First-principles data

r2SCAN+U run on NiSn(BO3)2 (space group R-3, no. 148) finished: O NQCC (absolute value) = 5.52 MHz, position of the highest-frequency peak in the oxygen NQR spectrum = 1.59 MHz
r2SCAN+rVV10 run on SrCaMgSbAs (space group Cmc21, no. 36) finished: As NQCC (absolute value) = 40.9 MHz, position of the highest-frequency peak in the arsenic NQR spectrum = 20.5 MHz
r2SCAN+U run on Zn3Cr4PaO12 (space group Im-3, no. 204) finished: Cr NQCC (absolute value) = 3.75 MHz, position of the highest-frequency peak in the chromium NQR spectrum = 2.06 MHz, main component Vzz of the EFG tensor at O = -3.76 ×10²¹ V/m², O quadrupolar asymmetry parameter ηQ = 0.42, O NQCC (absolute value) = 2.33 MHz, position of the highest-frequency peak in the oxygen NQR spectrum = 0.675 MHz
r2SCAN+rVV10 run on BaSr2MnS4 (space group Cmcm, no. 63) finished: Sr NQCC (absolute value) = 17.4 MHz, position of the highest-frequency peak in the strontium NQR spectrum = 2.90 MHz, main component Vzz of the EFG tensor at Mn = -1.18 ×10²¹ V/m², Mn quadrupolar asymmetry parameter ηQ = 0.58, Mn NQCC (absolute value) = 9.42 MHz, position of the highest-frequency peak in the manganese NQR spectrum = 2.67 MHz
r²SCAN run on MgNiAs (space group R-3m, no. 166) finished: Ni NQCC (absolute value) = 7.35 MHz, position of the highest-frequency peak in the nickel NQR spectrum = 3.68 MHz
r2SCAN+U+rVV10 run on (NH4)2CrF5·6H2O (space group P-3c1, no. 165) finished: Cr NQCC (absolute value) = 2.09 MHz, position of the highest-frequency peak in the chromium NQR spectrum = 1.04 MHz, main component Vzz of the EFG tensor at O = -11.6 ×10²¹ V/m², O quadrupolar asymmetry parameter ηQ = 0.55, O NQCC (absolute value) = 7.18 MHz, position of the highest-frequency peak in the oxygen NQR spectrum = 2.05 MHz
r²SCAN run on CeMgNi2As2 (space group P-3m1, no. 164) finished: Ni NQCC (absolute value) = 13.2 MHz, position of the highest-frequency peak in the nickel NQR spectrum = 6.60 MHz, main component Vzz of the EFG tensor at As = 4.05 ×10²¹ V/m², As quadrupolar asymmetry parameter ηQ = 0.00, As NQCC (absolute value) = 30.5 MHz, position of the highest-frequency peak in the arsenic NQR spectrum = 15.2 MHz
r²SCAN run on ScGaMoO6 (space group P42nm, no. 102) finished: Ga NQCC (absolute value) = 10.1 MHz, position of the highest-frequency peak in the gallium NQR spectrum = 5.32 MHz, main component Vzz of the EFG tensor at Mo = -3.73 ×10²¹ V/m², Mo quadrupolar asymmetry parameter ηQ = 0.18, Mo NQCC (absolute value) = 1.98 MHz, position of the highest-frequency peak in the molybdenum NQR spectrum = 0.591 MHz
r²SCAN run on La2GaAl2Si (space group P-6m2, no. 187) finished: Ga NQCC (absolute value) = 10.6 MHz, position of the highest-frequency peak in the gallium NQR spectrum = 5.29 MHz, main component Vzz of the EFG tensor at Si = -1.23 ×10²¹ V/m², Si quadrupolar asymmetry parameter ηQ = 0.00
r2SCAN+rVV10 run on CsTi3Bi5 (space group P6/mmm) finished: Ti NQCC (absolute value) = 36.0 MHz, position of the highest-frequency peak in the titanium NQR spectrum = 7.63 MHz
r²SCAN run on La2Fe3CoSi4 (space group P-4m2, no. 115) finished: Co NQCC (absolute value) = 7.00 MHz, position of the highest-frequency peak in the cobalt NQR spectrum = 1.45 MHz
r²SCAN run on CaZnGa (space group C2/m) finished: Zn NQCC (absolute value) = 12.8 MHz, position of the highest-frequency peak in the zinc NQR spectrum = 3.82 MHz, main component Vzz of the EFG tensor at Ga = 5.77 ×10²¹ V/m², Ga quadrupolar asymmetry parameter ηQ = 0.28, Ga NQCC (absolute value) = 23.8 MHz, position of the highest-frequency peak in the gallium NQR spectrum = 12.1 MHz
r²SCAN run on BaAg8Al4 (space group I4/mmm, no. 139) finished: Al NQCC (absolute value) = 2.79 MHz, position of the highest-frequency peak in the aluminum NQR spectrum = 0.779 MHz
r²SCAN run on BaPt2Ga4 (space group Immm, no. 71) finished: Ga NQCC (absolute value) = 6.52 MHz, position of the highest-frequency peak in the gallium NQR spectrum = 3.29 MHz
r2SCAN+rVV10 run on BaNiScSe3 (space group P-1, no. 2) finished: Ni NQCC (absolute value) = 20.7 MHz, position of the highest-frequency peak in the nickel NQR spectrum = 10.5 MHz, main component Vzz of the EFG tensor at Sc = -1.04 ×10²¹ V/m², Sc quadrupolar asymmetry parameter ηQ = 0.55, Sc NQCC (absolute value) = 5.54 MHz, position of the highest-frequency peak in the scandium NQR spectrum = 1.15 MHz
r²SCAN run on ScPd3Zn2 (space group Cmmm) finished: Zn NQCC (absolute value) = 4.07 MHz, position of the highest-frequency peak in the zinc NQR spectrum = 1.12 MHz
r2SCAN+rVV10 run on LaGaP (space group C2/m, no. 12) finished: Ga NQCC (absolute value) = 37.4 MHz, position of the highest-frequency peak in the gallium NQR spectrum = 19.1 MHz, main component Vzz of the EFG tensor at P = 4.14 ×10²¹ V/m², P quadrupolar asymmetry parameter ηQ = 0.01
r2SCAN+rVV10 run on Rb2NiPt2S4 (space group Fmmm, no. 69) finished: Ni NQCC (absolute value) = 51.2 MHz, position of the highest-frequency peak in the nickel NQR spectrum = 25.9 MHz, main component Vzz of the EFG tensor at S = 4.27 ×10²¹ V/m², S quadrupolar asymmetry parameter ηQ = 0.96, S NQCC (absolute value) = 7.17 MHz, position of the highest-frequency peak in the sulfur NQR spectrum = 4.09 MHz
r²SCAN run on La2Mo2Ge2C (space group C2/m, no. 12) finished: Mo NQCC (absolute value) = 4.66 MHz, position of the highest-frequency peak in the molybdenum NQR spectrum = 1.32 MHz, main component Vzz of the EFG tensor at Ge = 10.5 ×10²¹ V/m², Ge quadrupolar asymmetry parameter ηQ = 0.01, Ge NQCC (absolute value) = 49.7 MHz, position of the highest-frequency peak in the germanium NQR spectrum = 8.29 MHz
r²SCAN run on ScMnPdPt (space group Pmmm, no. 47) finished: Mn NQCC (absolute value) = 15.3 MHz, position of the highest-frequency peak in the manganese NQR spectrum = 4.20 MHz, main component Vzz of the EFG tensor at Pd = -6.95 ×10²¹ V/m², Pd quadrupolar asymmetry parameter ηQ = 0.40, Pd NQCC (absolute value) = 111 MHz, position of the highest-frequency peak in the palladium NQR spectrum = 32.3 MHz
r2SCAN+U run on KCoSnO4 (space group P2/m) finished: Co NQCC (absolute value) = 28.2 MHz, position of the highest-frequency peak in the cobalt NQR spectrum = 5.41 MHz, main component Vzz of the EFG tensor at Sn = 9.80 ×10²¹ V/m², Sn quadrupolar asymmetry parameter ηQ = 0.42
r²SCAN run on Hf2Cu2Zn (space group P4/mbm, no. 127) finished: Cu NQCC (absolute value) = 11.6 MHz, position of the highest-frequency peak in the copper NQR spectrum = 5.87 MHz, main component Vzz of the EFG tensor at Zn = 4.77 ×10²¹ V/m², Zn quadrupolar asymmetry parameter ηQ = 0.00, Zn NQCC (absolute value) = 14.1 MHz, position of the highest-frequency peak in the zinc NQR spectrum = 4.22 MHz
r²SCAN run on monoclinic GaAlO3 finished: Al NQCC (absolute value) = 3.83 MHz, position of the highest-frequency peak in the aluminum NQR spectrum = 1.12 MHz
r2SCAN+rVV10 run on Rb2RuCl4F2 (space group C2/m, no. 12) finished: Ru NQCC (absolute value) = 183 MHz, position of the highest-frequency peak in the ruthenium NQR spectrum = 54.9 MHz, main component Vzz of the EFG tensor at F = 12.0 ×10²¹ V/m², F quadrupolar asymmetry parameter ηQ = 0.03
r²SCAN run on Cu2ZnO4 (space group Pbcm, no. 57) finished: Zn NQCC (absolute value) = 10.4 MHz, position of the highest-frequency peak in the zinc NQR spectrum = 2.77 MHz
r²SCAN run on Mg8In2Ga (space group C2/m, no. 12) finished: Ga NQCC (absolute value) = 4.03 MHz, position of the highest-frequency peak in the gallium NQR spectrum = 2.16 MHz
r²SCAN run on MgPd2Au6 (space group P42/mnm) finished: Pd NQCC (absolute value) = 51.9 MHz, position of the highest-frequency peak in the palladium NQR spectrum = 15.5 MHz
r²SCAN run on SrAgGaGe2 (space group I-4m2, no. 119) finished: Ge NQCC (absolute value) = 40.4 MHz, position of the highest-frequency peak in the germanium NQR spectrum = 6.73 MHz
r2SCAN+rVV10 run on MnNbS5 (space group P21/m, no. 11) finished: Nb NQCC (absolute value) = 18.6 MHz, position of the highest-frequency peak in the niobium NQR spectrum = 3.08 MHz
r²SCAN run on La2Pd4GeSb3 (space group P-4m2, no. 115) finished: Ge NQCC (absolute value) = 49.1 MHz, position of the highest-frequency peak in the germanium NQR spectrum = 8.19 MHz
r²SCAN run on LiHf2Al9 (space group P4/mmm, no. 123) finished: Hf NQCC (absolute value) = 227 MHz, position of the highest-frequency peak in the hafnium NQR spectrum = 48.6 MHz
r²SCAN run on TaMo6 (space group R-3, no. 148) finished: Mo NQCC (absolute value) = 0.554 MHz, position of the highest-frequency peak in the molybdenum NQR spectrum = 0.165 MHz